Relaxed structures from a DFT study of OH adsorbed on Si-terminated IrSi(011) (axes b < a < c) precovered with 5.1 OH per nm²

They can include metastable forms and reference structures, such as a clean host or a free molecule. Learned potentials proposed many of the starting structures, and made any amorphous part.

A slab (H9Ir48O9Si48), relaxed in rev-vdW-DF2 with the first 48 atoms held:
114
Lattice="13.176 0 0 -5.5698 11.9409 0 0 0 22.5" pbc="T T F"
Si 6.923 2.416 6
Si -0.296 2.818 6
Si 2.237 5.401 6
Si 8.194 5.803 6
Si -2.449 8.386 6
Si 3.507 8.788 6
Si 6.04 11.371 6
Si -1.179 11.774 6
Ir 0.398 0.6 6.788
Ir 4.62 2.107 6.788
Ir 8.888 3.585 6.788
Ir -0.066 5.092 6.788
Ir 4.201 6.571 6.788
Ir 8.423 8.078 6.788
Ir -0.485 9.556 6.788
Ir 3.737 11.063 6.788
Ir 6.696 0.194 7.05
Ir 10.963 1.672 7.05
Ir 2.009 3.179 7.05
Ir 6.277 4.657 7.05
Ir -2.677 6.164 7.05
Ir 1.59 7.643 7.05
Ir 5.812 9.15 7.05
Ir -3.096 10.628 7.05
Si 2.703 0.961 7.837
Si 8.66 1.364 7.837
Si 11.193 3.947 7.837
Si 3.973 4.349 7.837
Si 6.506 6.932 7.837
Si -0.713 7.334 7.837
Si 1.82 9.917 7.837
Si 7.777 10.319 7.837
Si 12.434 0.724 8.916
Si 5.215 1.126 8.916
Si 7.747 3.709 8.916
Si 0.528 4.111 8.916
Si 3.061 6.694 8.916
Si 9.018 7.096 8.916
Si -1.625 9.68 8.916
Si 4.331 10.082 8.916
Ir 10.131 0.415 9.704
Ir 1.222 1.894 9.704
Ir 5.444 3.401 9.704
Ir 9.712 4.879 9.704
Ir 0.758 6.386 9.704
Ir 5.025 7.864 9.704
Ir -3.929 9.371 9.704
Ir 0.339 10.849 9.704
Ir 7.505 1.495 9.877
Ir -1.378 2.951 9.88
Ir 7.132 5.948 9.876
Ir -1.87 7.465 9.877
Ir 2.427 8.922 9.881
Ir 6.624 10.456 9.904
Ir -2.258 11.911 9.879
Ir 2.852 4.535 9.984
Si 3.517 2.254 10.693
Si 9.496 2.638 10.69
Si -1.194 5.243 10.689
Si 4.877 5.648 10.696
Si 7.293 8.255 10.697
Si 0.116 8.619 10.691
Si 2.622 11.218 10.7
Si -4.547 11.588 10.701
Si 0.069 2.017 11.919
Si 6.072 2.473 11.93
Si 8.594 5.019 11.925
Si 1.308 5.397 11.887
Si 3.884 7.996 11.874
Si -3.278 8.439 11.91
Si -0.768 11.019 11.933
Si 5.19 11.342 11.939
Ir 1.527 7.752 12.446
Ir 6.845 0.23 12.479
Ir 10.911 1.761 12.455
Ir 2.105 3.138 12.454
Ir 6.218 4.833 12.492
Ir -2.529 6.188 12.471
Ir -3.11 10.776 12.484
Ir 3.522 5.717 12.612
Ir 8.01 7.239 12.636
Ir 5.915 9.066 12.552
Ir 4.158 1.288 12.713
Ir 8.337 2.792 12.709
Ir -0.567 4.222 12.695
Ir -1.029 8.777 12.715
Ir 3.248 10.19 12.698
Ir 7.445 11.712 12.7
Si 9.041 0.549 13.586
Si 1.829 0.957 13.595
Si 4.336 3.567 13.572
Si 10.326 3.933 13.585
Si -0.358 6.536 13.581
Si 8.165 9.523 13.582
Si 0.963 9.924 13.587
Si 5.884 6.927 13.871
O 4.238 6.614 14.454
H 4.251 5.906 15.143
O 9.147 0.618 15.246
O 4.368 3.77 15.235
O 10.301 4.086 15.246
O -0.203 6.585 15.238
O 8.291 9.496 15.236
O 0.982 10.066 15.245
O 1.828 1.11 15.252
O 6.604 6.955 15.409
H 7.263 6.25 15.543
H 7.78 8.755 15.629
H 1.437 0.354 15.729
H 3.797 3.148 15.726
H 9.951 3.299 15.706
H -0.703 5.892 15.708
H 0.573 9.319 15.72
H 3.044 11.885 15.709

A slab (H9Ir48O9Si48), relaxed in rev-vdW-DF2 with the first 48 atoms held:
114
Lattice="13.176 0 0 -5.5698 11.9409 0 0 0 22.5" pbc="T T F"
Si 6.923 2.416 6
Si -0.296 2.818 6
Si 2.237 5.401 6
Si 8.194 5.803 6
Si -2.449 8.386 6
Si 3.507 8.788 6
Si 6.04 11.371 6
Si -1.179 11.774 6
Ir 0.398 0.6 6.788
Ir 4.62 2.107 6.788
Ir 8.888 3.585 6.788
Ir -0.066 5.092 6.788
Ir 4.201 6.571 6.788
Ir 8.423 8.078 6.788
Ir -0.485 9.556 6.788
Ir 3.737 11.063 6.788
Ir 6.696 0.194 7.05
Ir 10.963 1.672 7.05
Ir 2.009 3.179 7.05
Ir 6.277 4.657 7.05
Ir -2.677 6.164 7.05
Ir 1.59 7.643 7.05
Ir 5.812 9.15 7.05
Ir -3.096 10.628 7.05
Si 2.703 0.961 7.837
Si 8.66 1.364 7.837
Si 11.193 3.947 7.837
Si 3.973 4.349 7.837
Si 6.506 6.932 7.837
Si -0.713 7.334 7.837
Si 1.82 9.917 7.837
Si 7.777 10.319 7.837
Si 12.434 0.724 8.916
Si 5.215 1.126 8.916
Si 7.747 3.709 8.916
Si 0.528 4.111 8.916
Si 3.061 6.694 8.916
Si 9.018 7.096 8.916
Si -1.625 9.68 8.916
Si 4.331 10.082 8.916
Ir 10.131 0.415 9.704
Ir 1.222 1.894 9.704
Ir 5.444 3.401 9.704
Ir 9.712 4.879 9.704
Ir 0.758 6.386 9.704
Ir 5.025 7.864 9.704
Ir -3.929 9.371 9.704
Ir 0.339 10.849 9.704
Ir 7.501 1.491 9.881
Ir -1.375 2.954 9.875
Ir 2.817 4.482 9.877
Ir -1.87 7.464 9.883
Ir 2.43 8.928 9.877
Ir 6.621 10.47 9.884
Ir -2.254 11.917 9.899
Ir 7.149 5.996 9.98
Si 3.496 2.269 10.7
Si 9.501 2.626 10.684
Si -1.173 5.243 10.69
Si 4.805 5.633 10.685
Si 7.294 8.302 10.716
Si 0.13 8.61 10.696
Si 2.622 11.213 10.695
Si -4.532 11.591 10.698
Si 0.104 2.09 11.909
Si 6.046 2.414 11.921
Si 8.585 4.958 11.886
Si 1.375 5.461 11.933
Si 3.941 8.048 11.937
Si -3.325 8.396 11.861
Si -0.834 10.994 11.941
Si 5.167 11.398 11.931
Ir 6.203 4.731 12.45
Ir 6.802 0.19 12.459
Ir 10.929 1.813 12.457
Ir 2.147 3.236 12.473
Ir -2.564 6.159 12.456
Ir 1.569 7.797 12.473
Ir 6.021 9.175 12.538
Ir -3.194 10.696 12.539
Ir 7.937 7.096 12.624
Ir 7.43 11.805 12.647
Ir 4.109 1.258 12.705
Ir 8.319 2.762 12.694
Ir -0.547 4.274 12.711
Ir 3.655 5.806 12.696
Ir -1.065 8.741 12.696
Ir 3.255 10.232 12.716
Si 9.015 0.567 13.593
Si 1.816 0.984 13.561
Si 4.334 3.558 13.591
Si 10.314 3.923 13.584
Si -0.352 6.557 13.585
Si 5.636 6.916 13.602
Si 0.917 9.91 13.587
Si 8.061 9.781 13.921
O 8.412 8.108 14.456
H 9.355 7.964 14.689
O 1.622 1.057 15.218
O 10.234 3.965 15.246
O -0.283 6.525 15.248
O 0.853 9.93 15.248
O 9.111 0.537 15.251
O 4.406 3.533 15.25
O 5.585 6.879 15.263
O 7.938 10.352 15.474
H -4.989 11.29 15.611
H 9.491 1.338 15.658
H 2.19 1.697 15.686
H 4.815 4.323 15.652
H 10.838 4.603 15.67
H 0.146 7.301 15.655
H 6.173 7.51 15.717
H 1.379 10.632 15.676

A slab (H9Ir48O9Si48), relaxed in rev-vdW-DF2 with the first 48 atoms held:
114
Lattice="13.176 0 0 -5.5698 11.9409 0 0 0 22.5" pbc="T T F"
Si 6.923 2.416 6
Si -0.296 2.818 6
Si 2.237 5.401 6
Si 8.194 5.803 6
Si -2.449 8.386 6
Si 3.507 8.788 6
Si 6.04 11.371 6
Si -1.179 11.774 6
Ir 0.398 0.6 6.788
Ir 4.62 2.107 6.788
Ir 8.888 3.585 6.788
Ir -0.066 5.092 6.788
Ir 4.201 6.571 6.788
Ir 8.423 8.078 6.788
Ir -0.485 9.556 6.788
Ir 3.737 11.063 6.788
Ir 6.696 0.194 7.05
Ir 10.963 1.672 7.05
Ir 2.009 3.179 7.05
Ir 6.277 4.657 7.05
Ir -2.677 6.164 7.05
Ir 1.59 7.643 7.05
Ir 5.812 9.15 7.05
Ir -3.096 10.628 7.05
Si 2.703 0.961 7.837
Si 8.66 1.364 7.837
Si 11.193 3.947 7.837
Si 3.973 4.349 7.837
Si 6.506 6.932 7.837
Si -0.713 7.334 7.837
Si 1.82 9.917 7.837
Si 7.777 10.319 7.837
Si 12.434 0.724 8.916
Si 5.215 1.126 8.916
Si 7.747 3.709 8.916
Si 0.528 4.111 8.916
Si 3.061 6.694 8.916
Si 9.018 7.096 8.916
Si -1.625 9.68 8.916
Si 4.331 10.082 8.916
Ir 10.131 0.415 9.704
Ir 1.222 1.894 9.704
Ir 5.444 3.401 9.704
Ir 9.712 4.879 9.704
Ir 0.758 6.386 9.704
Ir 5.025 7.864 9.704
Ir -3.929 9.371 9.704
Ir 0.339 10.849 9.704
Ir 7.506 1.505 9.884
Ir -1.375 2.955 9.888
Ir 2.819 4.488 9.883
Ir 7.123 5.957 9.903
Ir -1.863 7.468 9.88
Ir 2.43 8.93 9.888
Ir 6.62 10.456 9.893
Ir -2.264 11.907 9.896
Si 3.503 2.265 10.681
Si 9.501 2.649 10.708
Si -1.178 5.25 10.686
Si 4.825 5.63 10.706
Si 7.317 8.248 10.733
Si 0.134 8.611 10.704
Si 2.628 11.228 10.696
Si -4.568 11.594 10.763
Si -3.281 8.45 11.849
Si 0.091 2.018 11.91
Si 6.074 2.511 11.931
Si 8.586 5.113 11.939
Si 1.38 5.455 11.925
Si 3.897 8.065 11.908
Si -0.775 11.027 11.919
Si 5.254 11.436 11.945
Ir 2.133 3.21 12.448
Ir 6.831 0.266 12.461
Ir 10.911 1.849 12.504
Ir 6.254 4.85 12.521
Ir -2.532 6.226 12.461
Ir 1.567 7.792 12.492
Ir 5.877 9.144 12.456
Ir -3.11 10.759 12.569
Ir 4.156 1.298 12.69
Ir 8.335 2.858 12.714
Ir -0.543 4.264 12.692
Ir 3.65 5.815 12.702
Ir -1.017 8.786 12.719
Ir 3.266 10.288 12.713
Ir 7.968 7.36 12.787
Ir 7.545 11.83 12.799
Si 9.034 0.623 13.594
Si 4.325 3.598 13.587
Si 10.333 4.008 13.6
Si -0.336 6.553 13.592
Si 5.629 6.98 13.629
Si 0.975 9.955 13.587
Si 1.914 1.009 13.657
Si 8.741 9.331 14.038
O 7.587 10.331 14.805
H 6.782 9.879 15.131
O 4.415 3.647 15.246
H -3.02 7.995 15.168
O 0.976 10.145 15.24
O 9.112 0.681 15.256
O 1.955 1.231 15.306
O 10.35 4.174 15.257
O -0.262 6.605 15.255
O 5.564 7.131 15.28
O -3.631 8.729 15.365
H 8.549 0.021 15.704
H 3.887 2.958 15.694
H 9.923 3.444 15.744
H -0.707 5.858 15.7
H 5.136 6.391 15.75
H 0.51 9.449 15.739
H 1.478 0.558 15.826

A slab (H9Ir48O9Si48), relaxed in rev-vdW-DF2 with the first 48 atoms held:
114
Lattice="13.176 0 0 -5.5698 11.9409 0 0 0 22.5" pbc="T T F"
Si 6.923 2.416 6
Si -0.296 2.818 6
Si 2.237 5.401 6
Si 8.194 5.803 6
Si -2.449 8.386 6
Si 3.507 8.788 6
Si 6.04 11.371 6
Si -1.179 11.774 6
Ir 0.398 0.6 6.788
Ir 4.62 2.107 6.788
Ir 8.888 3.585 6.788
Ir -0.066 5.092 6.788
Ir 4.201 6.571 6.788
Ir 8.423 8.078 6.788
Ir -0.485 9.556 6.788
Ir 3.737 11.063 6.788
Ir 6.696 0.194 7.05
Ir 10.963 1.672 7.05
Ir 2.009 3.179 7.05
Ir 6.277 4.657 7.05
Ir -2.677 6.164 7.05
Ir 1.59 7.643 7.05
Ir 5.812 9.15 7.05
Ir -3.096 10.628 7.05
Si 2.703 0.961 7.837
Si 8.66 1.364 7.837
Si 11.193 3.947 7.837
Si 3.973 4.349 7.837
Si 6.506 6.932 7.837
Si -0.713 7.334 7.837
Si 1.82 9.917 7.837
Si 7.777 10.319 7.837
Si 12.434 0.724 8.916
Si 5.215 1.126 8.916
Si 7.747 3.709 8.916
Si 0.528 4.111 8.916
Si 3.061 6.694 8.916
Si 9.018 7.096 8.916
Si -1.625 9.68 8.916
Si 4.331 10.082 8.916
Ir 10.131 0.415 9.704
Ir 1.222 1.894 9.704
Ir 5.444 3.401 9.704
Ir 9.712 4.879 9.704
Ir 0.758 6.386 9.704
Ir 5.025 7.864 9.704
Ir -3.929 9.371 9.704
Ir 0.339 10.849 9.704
Ir 7.505 1.498 9.879
Ir 11.798 2.95 9.881
Ir 7.132 5.946 9.877
Ir -1.869 7.466 9.876
Ir 2.427 8.922 9.882
Ir 6.626 10.459 9.902
Ir -2.258 11.911 9.88
Ir 2.851 4.535 9.98
Si 3.519 2.253 10.69
Si 9.496 2.637 10.695
Si -1.195 5.244 10.683
Si 4.881 5.644 10.699
Si 7.292 8.254 10.696
Si 0.116 8.619 10.692
Si 2.62 11.22 10.698
Si -4.546 11.588 10.705
Si 0.068 2.018 11.916
Si 6.071 2.482 11.934
Si 8.59 5.015 11.927
Si 1.305 5.403 11.885
Si 3.887 7.994 11.88
Si -3.287 8.434 11.91
Si -0.769 11.017 11.935
Si 5.185 11.351 11.939
Ir 2.104 3.146 12.439
Ir 1.527 7.754 12.448
Ir 6.839 0.233 12.478
Ir 10.911 1.764 12.462
Ir 6.215 4.835 12.5
Ir -2.534 6.189 12.46
Ir 5.919 9.084 12.548
Ir -3.11 10.768 12.492
Ir 3.523 5.712 12.608
Ir 7.991 7.226 12.637
Ir 4.151 1.286 12.714
Ir 8.338 2.793 12.717
Ir -0.569 4.224 12.689
Ir -1.034 8.775 12.716
Ir 3.245 10.191 12.692
Ir 7.442 11.717 12.706
Si 9.037 0.546 13.589
Si 1.827 0.959 13.585
Si 4.331 3.561 13.569
Si 10.326 3.935 13.59
Si -0.363 6.536 13.579
Si 8.165 9.521 13.555
Si 0.961 9.925 13.584
Si 5.884 6.987 13.919
O 4.243 6.571 14.445
H 4.268 5.858 15.131
O 9.144 0.597 15.247
O 1.795 1.183 15.24
O 4.344 3.777 15.231
O 10.346 4.113 15.244
O -0.227 6.583 15.238
O 8.305 9.366 15.225
O 0.986 10.056 15.245
O 6.494 7.061 15.459
H 7.237 7.686 15.592
H -3.996 9.602 15.579
H 1.078 0.722 15.71
H 3.767 3.163 15.723
H 9.873 3.416 15.736
H -0.737 5.887 15.696
H 0.638 9.273 15.711
H 3.039 11.86 15.701

A slab (H9Ir48O9Si48), relaxed in rev-vdW-DF2 with the first 48 atoms held:
114
Lattice="13.176 0 0 -5.5698 11.9409 0 0 0 22.5" pbc="T T F"
Si 6.923 2.416 6
Si -0.296 2.818 6
Si 2.237 5.401 6
Si 8.194 5.803 6
Si -2.449 8.386 6
Si 3.507 8.788 6
Si 6.04 11.371 6
Si -1.179 11.774 6
Ir 0.398 0.6 6.788
Ir 4.62 2.107 6.788
Ir 8.888 3.585 6.788
Ir -0.066 5.092 6.788
Ir 4.201 6.571 6.788
Ir 8.423 8.078 6.788
Ir -0.485 9.556 6.788
Ir 3.737 11.063 6.788
Ir 6.696 0.194 7.05
Ir 10.963 1.672 7.05
Ir 2.009 3.179 7.05
Ir 6.277 4.657 7.05
Ir -2.677 6.164 7.05
Ir 1.59 7.643 7.05
Ir 5.812 9.15 7.05
Ir -3.096 10.628 7.05
Si 2.703 0.961 7.837
Si 8.66 1.364 7.837
Si 11.193 3.947 7.837
Si 3.973 4.349 7.837
Si 6.506 6.932 7.837
Si -0.713 7.334 7.837
Si 1.82 9.917 7.837
Si 7.777 10.319 7.837
Si 12.434 0.724 8.916
Si 5.215 1.126 8.916
Si 7.747 3.709 8.916
Si 0.528 4.111 8.916
Si 3.061 6.694 8.916
Si 9.018 7.096 8.916
Si -1.625 9.68 8.916
Si 4.331 10.082 8.916
Ir 10.131 0.415 9.704
Ir 1.222 1.894 9.704
Ir 5.444 3.401 9.704
Ir 9.712 4.879 9.704
Ir 0.758 6.386 9.704
Ir 5.025 7.864 9.704
Ir -3.929 9.371 9.704
Ir 0.339 10.849 9.704
Ir 7.509 1.501 9.877
Ir -1.377 2.961 9.937
Ir 2.819 4.489 9.882
Ir 7.117 5.944 9.881
Ir -1.868 7.474 9.883
Ir 2.438 8.941 9.894
Ir 6.619 10.454 9.883
Ir -2.256 11.914 9.88
Si 3.5 2.274 10.693
Si 9.505 2.634 10.723
Si -1.186 5.266 10.702
Si 4.815 5.634 10.699
Si 7.302 8.238 10.698
Si 0.141 8.61 10.703
Si 2.628 11.223 10.701
Si -4.548 11.599 10.679
Si 0.109 2.098 11.903
Si 6.074 2.478 11.923
Si 8.601 5.047 11.931
Si 1.394 5.479 11.929
Si 3.912 8.075 11.944
Si -3.31 8.448 11.926
Si -0.797 11.029 11.92
Si 5.181 11.42 11.869
Ir 6.794 0.235 12.422
Ir 10.987 1.8 12.493
Ir 2.144 3.244 12.476
Ir 6.263 4.803 12.471
Ir -2.55 6.217 12.478
Ir 1.579 7.811 12.501
Ir 5.954 9.214 12.489
Ir -3.129 10.781 12.475
Ir 4.134 1.308 12.702
Ir 8.364 2.772 12.736
Ir -0.535 4.313 12.713
Ir 3.666 5.817 12.711
Ir 7.948 7.265 12.706
Ir -1.036 8.78 12.699
Ir 3.264 10.315 12.749
Ir 7.471 11.784 12.676
Si 1.843 0.998 13.581
Si 4.355 3.596 13.586
Si 10.318 3.991 13.605
Si -0.338 6.578 13.599
Si 5.655 6.965 13.596
Si 8.15 9.561 13.59
Si 0.928 9.94 13.595
Si 8.763 0.561 13.916
O 10.397 0.947 14.493
H 10.95 0.15 14.643
O 1.842 1.127 15.241
O 4.479 3.662 15.244
O 0.847 10.061 15.241
O 10.283 4.103 15.257
O -0.292 6.527 15.262
O 5.669 7.09 15.256
O 8.26 9.636 15.251
O 8.032 0.466 15.436
H 10.889 4.775 15.625
H 1.328 10.851 15.586
H 1.493 0.341 15.703
H 3.968 2.975 15.713
H 5.28 6.324 15.718
H 0.073 7.323 15.691
H 7.793 8.916 15.715
H 8.527 0.897 16.156

A slab (H8Ir48O8Si48), relaxed in rev-vdW-DF2 with the first 48 atoms held:
112
Lattice="13.176 0 0 -5.5698 11.9409 0 0 0 22.5" pbc="T T F"
Si 6.923 2.416 6
Si -0.296 2.818 6
Si 2.237 5.401 6
Si 8.194 5.803 6
Si -2.449 8.386 6
Si 3.507 8.788 6
Si 6.04 11.371 6
Si -1.179 11.774 6
Ir 0.398 0.6 6.788
Ir 4.62 2.107 6.788
Ir 8.888 3.585 6.788
Ir -0.066 5.092 6.788
Ir 4.201 6.571 6.788
Ir 8.423 8.078 6.788
Ir -0.485 9.556 6.788
Ir 3.737 11.063 6.788
Ir 6.696 0.194 7.05
Ir 10.963 1.672 7.05
Ir 2.009 3.179 7.05
Ir 6.277 4.657 7.05
Ir -2.677 6.164 7.05
Ir 1.59 7.643 7.05
Ir 5.812 9.15 7.05
Ir -3.096 10.628 7.05
Si 2.703 0.961 7.837
Si 8.66 1.364 7.837
Si 11.193 3.947 7.837
Si 3.973 4.349 7.837
Si 6.506 6.932 7.837
Si -0.713 7.334 7.837
Si 1.82 9.917 7.837
Si 7.777 10.319 7.837
Si 12.434 0.724 8.916
Si 5.215 1.126 8.916
Si 7.747 3.709 8.916
Si 0.528 4.111 8.916
Si 3.061 6.694 8.916
Si 9.018 7.096 8.916
Si -1.625 9.68 8.916
Si 4.331 10.082 8.916
Ir 10.131 0.415 9.704
Ir 1.222 1.894 9.704
Ir 5.444 3.401 9.704
Ir 9.712 4.879 9.704
Ir 0.758 6.386 9.704
Ir 5.025 7.864 9.704
Ir -3.929 9.371 9.704
Ir 0.339 10.849 9.704
Ir 7.51 1.498 9.891
Ir -1.377 2.957 9.932
Ir 2.819 4.488 9.883
Ir 7.115 5.943 9.881
Ir -1.861 7.48 9.887
Ir 2.436 8.948 9.9
Ir 6.619 10.452 9.883
Ir -2.259 11.914 9.881
Si 3.499 2.274 10.7
Si 9.507 2.635 10.718
Si -1.185 5.267 10.688
Si 4.811 5.637 10.701
Si 7.303 8.237 10.7
Si 0.138 8.609 10.719
Si 2.637 11.221 10.726
Si -4.55 11.597 10.68
Si 0.115 2.092 11.896
Si 6.073 2.481 11.923
Si 8.599 5.057 11.927
Si 1.396 5.478 11.925
Si -3.301 8.456 11.925
Si -0.833 11.051 11.878
Si 5.182 11.421 11.865
Si 3.916 8.086 11.951
Ir 6.78 0.232 12.455
Ir 10.992 1.803 12.487
Ir 2.142 3.245 12.483
Ir 6.265 4.809 12.467
Ir -2.546 6.222 12.469
Ir 1.588 7.802 12.532
Ir 5.962 9.214 12.501
Ir -3.136 10.787 12.488
Ir 4.131 1.322 12.717
Ir 8.366 2.778 12.727
Ir -0.541 4.302 12.691
Ir 3.668 5.818 12.719
Ir 7.956 7.273 12.709
Ir -1.041 8.783 12.745
Ir 7.468 11.785 12.677
Ir 3.291 10.339 12.799
Si 0.937 9.965 13.38
Si 1.836 1.002 13.591
Si 4.358 3.607 13.59
Si 10.322 3.992 13.596
Si -0.341 6.553 13.594
Si 5.659 6.966 13.598
Si 8.154 9.563 13.602
Si 8.8 0.607 13.934
O 10.445 0.969 14.496
H 10.991 0.165 14.635
O 1.815 1.133 15.25
O 4.494 3.685 15.247
O 10.291 4.112 15.247
O -0.305 6.427 15.257
O 5.68 7.079 15.26
O 8.255 9.637 15.264
O 8.049 0.602 15.424
H 10.919 4.765 15.611
H 1.446 0.354 15.707
H 4.016 2.983 15.727
H 5.318 6.294 15.715
H 0.173 7.13 15.729
H 7.773 8.923 15.723
H 8.544 1.057 16.128
